Simulation summary

r2SCAN with semicore states gives an O atom (bonded to 2 In and 2 Zn at 1.99 to 2.16 Å) (the higher in coupling of 2 such) in a-In-Zn-O (cation ratio In:Zn = 1:2) (defect-free quenched configuration #3) (remark: such values missed their lab check; a learned potential made the glass) a C_Q (e²qQ/h) of ¹⁷O of 2.41 MHz.

HSE06 on r2SCAN geometries predicts that an O atom (bonded to 1 In and 3 Zn; 3.51 Å from the defect) at an O vacancy holding two H (charge +2; as one H on metal and a hydroxyl; the missing O was bonded to 2 In and 2 Zn; nearest metals Zn at 1.9 Å, Zn at 1.9 Å, In at 2.6 Å, In at 2.9 Å and Zn at 3.3 Å) in amorphous In-Zn oxide (In:Zn = 1:5) (remark: such values missed their lab check; a learned potential made the glass; the sign means little, as η is near 1) has a C_Q (e²qQ/h) of ¹⁷O of -2.49 MHz.